interface between PdSi and Ge(110); r2SCAN; interface energy 0.561 J m-2